DFT results

bare Mo(110), surface Mo atom (bonded to 10 Mo, and to O and Mo of the adsorbate; level with the adsorbate-free surface's top heavy atom) beside intact adsorbed MoO2Cl2, coverage 0.89 per nm² by r²SCAN ΔSCF on r²SCAN+rVV10 geometries (remark: its lab check passed, but had no case like this; partly dissociated, with a bond stretched by over 18%; at best metastable, as a reacted form is lower) → Mo 3d5/2 core-level binding energy (CLBE, Fermi-level reference, aligned to one measured peak) 227.78 eV, binding energy offset of the molybdenum 3d5/2 photoemission peak from the substrate's own peak -0.11 eV, initial-state contribution to the Mo 3d5/2 core-level shift relative to the substrate peak -0.03 eV, final-state relaxation term in BE(Mo 3d5/2) − BE(substrate Mo 3d5/2) -0.08 eV